## beta-MnB(001) surface, d_slab = 6.1 Å
rev-vdW-DF2 results
vacuum work function: 5.05 eV

## Ga1 N4 Sc3(100) surface (I4/mmm), d_slab = 9.0 Å
PBE results
VBM depth below vacuum: 3.84 eV

## Ni4CuAuIn6 (Immm)
PET-OMat-S (machine-learned potential) results
formation energy per atom: -0.15 eV/atom

## Co3NiSi8 (Pmmm), neutral Si vacancy (next to 2 Co and 2 Ni), 24-atom cell
RPBE results
average DOS within approximately ±0.4 eV of the Fermi level: 0.356 states/eV per atom

## Co1 Ni1 Si4 (P4/mmm), neutral Si self-interstitial, 24-site supercell
PBE results
maximum atomic displacement in the host lattice: 0.197 Å

## B2 Mn1 O6 V1 (R-3), Sb on the vanadium site, 1 out of 4
r2SCAN results
remark: doubtful: it includes the strain energy of another functional's geometry
substitution energy E_sub: 3.43 eV

## Li2 Nb1 O6 Ta1 (R3), neutral Nb vacancy, 40 atoms per supercell, pure elements as reference
LDA results
remark: doubtful: it includes the strain energy of another functional's geometry
energy of formation: 18.52 eV

## In1 N4 Sc2 Y1 (I4/mmm)
PBEsol results
C33: 339.8 GPa
C44: 126.3 GPa
Voigt-Reuss-Hill Poisson ratio ν_VRH: 0.234
longitudinal wave velocity of the polycrystalline aggregate: 7.760 km/s
vt (polycrystal): 4.570 km/s
θD from the mean sound velocity: 651.4 K

## B1 N1 (P-6m2), isolated sheet, 1 monolayer
r2SCAN results
VBM depth below vacuum: 6.03 eV

## Fe3 Pd1(010) surface (Cmmm), d_slab = 4.2 Å
WC results
theoretical band gap: 0.00 eV

## BiSbN2F2 (C2/c)
PET-MAD-S 1.6+D3(BJ) (machine-learned potential) results
lowest ω_opt(Γ) (< 0 if imaginary): 93.80 cm⁻¹

## Ag2 Li2 Sc1(110) surface (C2/m), d_slab = 10.4 Å
PBEsol results
average DOS within approximately ±0.2 eV of the Fermi level: 0.561 states/eV per atom

## Ge4 S1 Sn1 Te4 (R3m)
PET-MAD-S 1.6 (machine-learned potential) results
lowest ω_opt(Γ) (< 0 if imaginary): 33.23 cm⁻¹

## Ge2 Pb1 Si1(11-20) surface (R3m), d_slab = 10.6 Å
PBE results
vacuum work function: 4.52 eV

## S2 Se1 Sn3 (P-3m1), neutral S-on-Se antisite defect, 24-site supercell
HSE06 results
remark: doubtful: the k-points may have missed a band edge, or a crossing of bands
theoretical maximum bandgap in the neighbourhood of the Fermi energy: 0.333 eV
theoretical gap between the highest occupied and lowest unoccupied levels: 0.333 eV

## O1 Sn1 (Pmn2_1), isolated sheet, 1 monolayer
rev-vdW-DF2 results
VBM depth below vacuum: 5.59 eV
experiment: O1 Sn1 (P4/nmm): ionisation energy = 4.65 eV (film, p-type, measured in air, photoelectron spectroscopy in air)